Computed values

Crystal; System; Theory; Remark; Result
amorphous multicomponent oxide with In, Ga and Zn cations in a mole ratio of 2:1:1; O atom (neighbours Ga at 1.95 Å (which has 5 O), Zn at 2.01 Å (4 O), In at 2.14 Å (6 O), Zn at 2.17 Å (6 O)), defect-free, quenched sample 8, 1 eV broadening, energy scale calibrated to ZnO's measured peak; LAK with a full core hole on r²SCAN geometries; "not checked against measurements; a learned potential made the glass"; "O K-edge σ_abs at peak 1 of 3 1.20 Mb; O K-edge absorption cross section at the 2nd of 3 peaks 0.69 Mb; photoabsorption cross-section σ at the 3rd of 3 O K-edge peaks 0.29 Mb"
amorphous indium gallium oxide with an atomic In:Ga ratio of 1:1; O atom (neighbours Ga at 1.90 Å (which has 5 O), In at 2.13 Å (5 O), In at 2.14 Å (6 O), In at 2.38 Å (7 O)), defect-free, quenched sample 8, 1 eV broadening, energy scale calibrated to ZnO's measured peak; r²SCAN with a full core hole; "not checked against measurements; a learned potential made the glass"; "O K-edge σ_abs at peak 1 of 2 1.13 Mb; O K-edge absorption cross section at the 2nd of 2 peaks 0.85 Mb"
amorphous In-Ga oxide (In:Ga = 1:5); O atom (neighbours Ga at 1.78 Å (which has 4 O), Ga at 1.79 Å (4 O)), defect-free, quenched sample 6, 1 eV broadening, energy scale calibrated to ZnO's measured peak; r²SCAN with half a core hole; "not checked against measurements; a learned potential made the glass"; "O K-edge σ_abs at peak 1 of 3 0.99 Mb; O K-edge absorption cross section at the 2nd of 3 peaks 1.08 Mb; photoabsorption cross-section σ at the 3rd of 3 O K-edge peaks 0.58 Mb"
amorphous In-Ga-Zn oxide (In:Ga:Zn = 2:3:1); "O atom (neighbours Ga at 1.81 Å (which has 4 O), Ga at 1.85 Å (3 O), In at 2.24 Å (6 O); 3.26 Å from the defect) at an O vacancy (charge 0; the missing O was bonded to 1 In and 2 Ga; nearest metals Ga at 1.7 Å, Ga at 1.8 Å, In at 2.6 Å, In at 3.2 Å and Zn at 3.5 Å), 1 eV broadening, energy scale calibrated to ZnO's measured peak"; LAK with a full core hole on r²SCAN geometries; "not checked against measurements; a learned potential made the glass"; "O K-edge σ_abs at peak 1 of 2 0.81 Mb; O K-edge absorption cross section at the 2nd of 2 peaks 1.00 Mb"
melt-quenched amorphous InGaZnO₄ (quench rate 270 K/ps); O atom (neighbours Ga at 1.88 Å (which has 4 O), In at 2.08 Å (5 O), Zn at 2.28 Å (5 O), In at 2.36 Å (6 O)), defect-free, quenched sample 7, 1 eV broadening, energy scale calibrated to ZnO's measured peak; r²SCAN with a full core hole; "not checked against measurements; a learned potential made the glass"; "O K-edge σ_abs at peak 1 of 3 1.05 Mb; O K-edge absorption cross section at the 2nd of 3 peaks 0.77 Mb; photoabsorption cross-section σ at the 3rd of 3 O K-edge peaks 0.57 Mb"
amorphous indium gallium oxide with an atomic In:Ga ratio of 2:1; O atom (neighbours Ga at 1.85 Å (which has 4 O), In at 2.07 Å (6 O), In at 2.18 Å (6 O), In at 2.39 Å (6 O)), defect-free, quenched sample 7, 1 eV broadening, energy scale calibrated to ZnO's measured peak; r²SCAN with half a core hole; "not checked against measurements; a learned potential made the glass"; "O K-edge σ_abs at peak 1 of 3 0.87 Mb; O K-edge absorption cross section at the 2nd of 3 peaks 1.06 Mb; photoabsorption cross-section σ at the 3rd of 3 O K-edge peaks 0.38 Mb"
amorphous indium gallium oxide with an atomic In:Ga ratio of 1:2; O atom (neighbours Ga at 1.82 Å (which has 4 O), In at 2.17 Å (5 O), Ga at 2.17 Å (5 O), In at 2.29 Å (6 O)), defect-free, quenched sample 6, 1 eV broadening, energy scale calibrated to ZnO's measured peak; LAK with a full core hole on r²SCAN geometries; "not checked against measurements; a learned potential made the glass"; "O K-edge σ_abs at peak 1 of 2 1.11 Mb; O K-edge absorption cross section at the 2nd of 2 peaks 0.89 Mb"
amorphous In-Ga-Zn oxide (In:Ga:Zn = 5:1:3); O atom (neighbours Zn at 1.97 Å (which has 4 O), Zn at 2.10 Å (5 O), In at 2.10 Å (6 O), In at 2.15 Å (5 O)), defect-free, quenched sample 6, 1 eV broadening, energy scale calibrated to ZnO's measured peak; r²SCAN with a full core hole; "not checked against measurements; a learned potential made the glass"; "O K-edge σ_abs at peak 1 of 3 0.98 Mb; O K-edge absorption cross section at the 2nd of 3 peaks 0.69 Mb; photoabsorption cross-section σ at the 3rd of 3 O K-edge peaks 0.77 Mb"
amorphous gallium zinc oxide with an atomic Ga:Zn ratio of 1:2; "O atom (of a hydroxyl; neighbours Ga at 1.88 Å (which has 4 O), Zn at 1.99 Å (4 O); H at 0.989 Å; 0.99 Å from the defect) at interstitial H (charge +1; as a hydroxyl; nearest metals Ga at 2.4 Å, Zn at 2.4 Å, Zn at 2.4 Å, Zn at 2.7 Å and Zn at 2.9 Å), 1 eV broadening, energy scale calibrated to ZnO's measured peak"; r²SCAN with half a core hole; "not checked against measurements; a learned potential made the glass; includes a lasting rearrangement of the glass"; "O K-edge σ_abs at peak 1 of 3 0.62 Mb; O K-edge absorption cross section at the 2nd of 3 peaks 1.48 Mb; photoabsorption cross-section σ at the 3rd of 3 O K-edge peaks 1.55 Mb"
amorphous In-Ga-Zn oxide (In:Ga:Zn = 4:1:1); O atom (neighbours Ga at 1.89 Å (which has 5 O), In at 2.27 Å (5 O), In at 2.28 Å (6 O), In at 2.34 Å (7 O)), defect-free, quenched sample 6, 1 eV broadening, energy scale calibrated to ZnO's measured peak; r²SCAN with half a core hole; "not checked against measurements; a learned potential made the glass"; "O K-edge σ_abs at peak 1 of 2 1.07 Mb; O K-edge absorption cross section at the 2nd of 2 peaks 0.99 Mb"
amorphous multicomponent oxide with In, Ga and Zn cations in a mole ratio of 2:1:2; O atom (neighbours Ga at 1.83 Å (which has 4 O), Ga at 1.93 Å (5 O), In at 2.30 Å (5 O), In at 2.58 Å (7 O)), defect-free, quenched sample 5, 1 eV broadening, energy scale calibrated to ZnO's measured peak; r²SCAN with a full core hole; "not checked against measurements; a learned potential made the glass"; "O K-edge σ_abs at peak 1 of 3 1.18 Mb; O K-edge absorption cross section at the 2nd of 3 peaks 0.75 Mb; photoabsorption cross-section σ at the 3rd of 3 O K-edge peaks 0.66 Mb"
amorphous multicomponent oxide with In, Ga and Zn cations in a mole ratio of 2:2:1; O atom (neighbours Ga at 1.85 Å (which has 4 O), Ga at 1.87 Å (4 O), In at 2.05 Å (5 O)), defect-free, quenched sample 8, 1 eV broadening, energy scale calibrated to ZnO's measured peak; LAK with a full core hole on r²SCAN geometries; "not checked against measurements; a learned potential made the glass"; "O K-edge σ_abs at peak 1 of 3 0.81 Mb; O K-edge absorption cross section at the 2nd of 3 peaks 1.26 Mb; photoabsorption cross-section σ at the 3rd of 3 O K-edge peaks 0.44 Mb"
amorphous In-Ga-Zn oxide (In:Ga:Zn = 2:1:3); O atom (neighbours Zn at 1.97 Å (which has 4 O), In at 2.10 Å (5 O), In at 2.13 Å (6 O), Zn at 2.19 Å (5 O)), defect-free, quenched sample 6, 1 eV broadening, energy scale calibrated to ZnO's measured peak; LAK with a full core hole on r²SCAN geometries; "not checked against measurements; a learned potential made the glass"; "O K-edge σ_abs at peak 1 of 3 1.16 Mb; O K-edge absorption cross section at the 2nd of 3 peaks 0.71 Mb; photoabsorption cross-section σ at the 3rd of 3 O K-edge peaks 0.38 Mb"
amorphous multicomponent oxide with In, Ga and Zn cations in a mole ratio of 1:4:1; O atom (neighbours Ga at 1.88 Å (which has 5 O), Ga at 1.91 Å (6 O), Ga at 2.02 Å (5 O)), defect-free, quenched sample 1, 1 eV broadening, energy scale calibrated to ZnO's measured peak; r²SCAN with half a core hole; "not checked against measurements; a learned potential made the glass"; "O K-edge σ_abs at peak 1 of 2 1.16 Mb; O K-edge absorption cross section at the 2nd of 2 peaks 1.20 Mb"
amorphous gallium zinc oxide with an atomic Ga:Zn ratio of 1:5; "O atom (neighbours Zn at 1.87 Å (which has 3 O), Zn at 1.89 Å (4 O), Zn at 1.89 Å (4 O), Zn at 2.20 Å (5 O); 3.66 Å from the defect) at an O vacancy (charge +2; the missing O was bonded to 4 Zn; nearest metals Zn at 2.3 Å, Zn at 2.4 Å, Zn at 2.6 Å, Zn at 3.3 Å and Zn at 3.4 Å), 1 eV broadening, energy scale calibrated to ZnO's measured peak"; r²SCAN with a full core hole; "not checked against measurements; a learned potential made the glass"; "O K-edge σ_abs at peak 1 of 4 0.98 Mb; O K-edge absorption cross section at the 2nd of 4 peaks 0.81 Mb; photoabsorption cross-section σ at the 3rd of 4 O K-edge peaks 0.62 Mb; oxygen K-edge X-ray absorption cross section at peak 4 of 4 0.49 Mb"
amorphous In-Zn oxide (In:Zn = 2:1); O atom (neighbours Zn at 2.04 Å (which has 4 O), In at 2.11 Å (5 O), In at 2.20 Å (6 O), In at 2.57 Å (6 O)), defect-free, quenched sample 2, 1 eV broadening, energy scale calibrated to ZnO's measured peak; r²SCAN with a full core hole; "not checked against measurements; a learned potential made the glass"; "O K-edge σ_abs at peak 1 of 2 1.00 Mb; O K-edge absorption cross section at the 2nd of 2 peaks 0.91 Mb"
amorphous indium zinc oxide with an atomic In:Zn ratio of 1:5; O atom (neighbours Zn at 1.94 Å (which has 4 O), Zn at 1.96 Å (4 O), Zn at 2.00 Å (4 O), In at 2.20 Å (6 O)), defect-free, quenched sample 1, 1 eV broadening, energy scale calibrated to ZnO's measured peak; r²SCAN with half a core hole; "not checked against measurements; a learned potential made the glass"; "O K-edge σ_abs at peak 1 of 3 1.20 Mb; O K-edge absorption cross section at the 2nd of 3 peaks 1.00 Mb; photoabsorption cross-section σ at the 3rd of 3 O K-edge peaks 0.41 Mb"
amorphous multicomponent oxide with In, Ga and Zn cations in a mole ratio of 4:2:3; O atom (neighbours Zn at 1.95 Å (which has 4 O), Ga at 1.97 Å (5 O), In at 2.07 Å (5 O)), defect-free, quenched sample 6, 1 eV broadening, energy scale calibrated to ZnO's measured peak; LAK with a full core hole on r²SCAN geometries; "not checked against measurements; a learned potential made the glass"; "O K-edge σ_abs at peak 1 of 5 0.78 Mb; O K-edge absorption cross section at the 2nd of 5 peaks 0.81 Mb; photoabsorption cross-section σ at the 3rd of 5 O K-edge peaks 0.58 Mb; oxygen K-edge X-ray absorption cross section at peak 4 of 5 0.80 Mb; oxygen K-edge X-ray absorption cross section at peak 5 of 5 0.36 Mb"
amorphous Ga-Zn oxide (Ga:Zn = 1:1); "O atom (neighbours Ga at 1.85 Å (which has 4 O), Zn at 1.93 Å (4 O), Zn at 2.09 Å (3 O), Zn at 2.13 Å (3 O); 3.22 Å from the defect) at an O vacancy (charge 0; the missing O was bonded to 1 Ga and 3 Zn; nearest metals Zn at 1.5 Å, Zn at 1.6 Å, Zn at 1.9 Å, Ga at 1.9 Å and Zn at 3.7 Å), 1 eV broadening, energy scale calibrated to ZnO's measured peak"; LAK with a full core hole on r²SCAN geometries; "not checked against measurements; a learned potential made the glass"; "O K-edge σ_abs at peak 1 of 3 0.84 Mb; O K-edge absorption cross section at the 2nd of 3 peaks 1.08 Mb; photoabsorption cross-section σ at the 3rd of 3 O K-edge peaks 0.52 Mb"
amorphous multicomponent oxide with In, Ga and Zn cations in a mole ratio of 1:3:2; "O atom (neighbours Zn at 1.87 Å (which has 4 O), Zn at 1.97 Å (4 O), In at 2.03 Å (5 O); 3.18 Å from the defect) at an O vacancy (charge +2; the missing O was bonded to 2 In and 2 Zn; nearest metals In at 2.0 Å, In at 2.2 Å, Zn at 2.7 Å, Zn at 3.2 Å and Zn at 3.7 Å), 1 eV broadening, energy scale calibrated to ZnO's measured peak"; r²SCAN with a full core hole; "not checked against measurements; a learned potential made the glass"; "O K-edge σ_abs at peak 1 of 4 0.93 Mb; O K-edge absorption cross section at the 2nd of 4 peaks 0.84 Mb; photoabsorption cross-section σ at the 3rd of 4 O K-edge peaks 0.39 Mb; oxygen K-edge X-ray absorption cross section at peak 4 of 4 0.41 Mb"
amorphous gallium zinc oxide with an atomic Ga:Zn ratio of 5:1; "O atom (neighbours Ga at 1.83 Å (which has 4 O), Ga at 1.92 Å (4 O), Ga at 1.96 Å (5 O), Zn at 2.39 Å (5 O); 3.71 Å from the defect) at an O vacancy (charge +2; the missing O was bonded to 3 Ga; nearest metals Ga at 1.9 Å, Ga at 2.6 Å, Ga at 2.8 Å, Ga at 3.0 Å and Ga at 3.0 Å), 1 eV broadening, energy scale calibrated to ZnO's measured peak"; LAK with a full core hole on r²SCAN geometries; "not checked against measurements; a learned potential made the glass; includes a lasting rearrangement of the glass"; "O K-edge σ_abs at peak 1 of 3 0.89 Mb; O K-edge absorption cross section at the 2nd of 3 peaks 1.21 Mb; photoabsorption cross-section σ at the 3rd of 3 O K-edge peaks 0.48 Mb"
amorphous multicomponent oxide with In, Ga and Zn cations in a mole ratio of 1:1:2; "O atom (neighbours Ga at 1.86 Å (which has 4 O), Zn at 2.07 Å (4 O), Zn at 2.19 Å (4 O), In at 2.20 Å (5 O); 2.89 Å from the defect) at an O vacancy (charge 0; the missing O was bonded to 1 In, 1 Ga and 2 Zn; nearest metals Zn at 1.8 Å, In at 1.9 Å, Zn at 1.9 Å, Ga at 2.5 Å and Zn at 3.4 Å), 1 eV broadening, energy scale calibrated to ZnO's measured peak"; r²SCAN with half a core hole; "not checked against measurements; a learned potential made the glass"; "O K-edge σ_abs at peak 1 of 2 1.33 Mb; O K-edge absorption cross section at the 2nd of 2 peaks 1.20 Mb"
amorphous In-Ga-Zn oxide (In:Ga:Zn = 5:1:6); "O atom (of a hydroxyl; neighbours In at 2.24 Å (which has 6 O), In at 2.28 Å (6 O), In at 2.34 Å (6 O); H at 0.996 Å; 1.0 Å from the defect) at interstitial H (charge +1; as a hydroxyl; nearest metals Zn at 2.4 Å, In at 2.5 Å, In at 2.6 Å, In at 2.7 Å and In at 3.0 Å), 1 eV broadening, energy scale calibrated to ZnO's measured peak"; r²SCAN with half a core hole; "not checked against measurements; a learned potential made the glass; the structure isn't a minimum in HSE06"; "O K-edge σ_abs at peak 1 of 2 0.87 Mb; O K-edge absorption cross section at the 2nd of 2 peaks 1.38 Mb"
amorphous In-Ga-Zn oxide (In:Ga:Zn = 3:1:1); O atom (neighbours In at 2.07 Å (which has 4 O), Zn at 2.08 Å (4 O), In at 2.16 Å (6 O), In at 2.21 Å (6 O)), defect-free, quenched sample 7, 1 eV broadening, energy scale calibrated to ZnO's measured peak; r²SCAN with half a core hole; "not checked against measurements; a learned potential made the glass"; "O K-edge σ_abs at peak 1 of 3 1.20 Mb; O K-edge absorption cross section at the 2nd of 3 peaks 0.78 Mb; photoabsorption cross-section σ at the 3rd of 3 O K-edge peaks 0.80 Mb"